Task: estimate the LAK on r2SCAN geometries result for a Ga atom (neighbours O at 1.83, 1.84 and 1.89 Å; nearest metal Zn at 2.99 Å; 1.81 Å from the defect) with the most spin in its sphere at an O vacancy (charge +1; the missing O was bonded to 1 In, 2 Ga and 1 Zn; nearest metals Ga at 1.8 Å, Ga at 1.9 Å, In at 2.7 Å, Zn at 2.9 Å and Zn at 3.7 Å) in amorphous InGaZnO4 of low density (5.24 g/cm³) (remark: a learned potential made the glass; this form is never the stable one in HSE06).
Answer: net s spin on the atom (in its PAW sphere) 0.095 electrons, net p spin on the atom (in its PAW sphere) 0.103 electrons and net d spin on the atom (in its PAW sphere) 0.003 electrons

Q: What does DFT (LDA) give for polar orthorhombic (Pca21) Hf0.5Zr0.5O2 ((001) film at -1% biaxial strain, one quasi-random Hf16Zr16O64 cell, single domain, axis 1 the long one and 3 along the polarization as counted from fluorite) (remark: not checked against measurements)?
A: The elastic constant C44 is 93 GPa, the elastic constant C55 is 103 GPa and the elastic constant C66 is 147 GPa.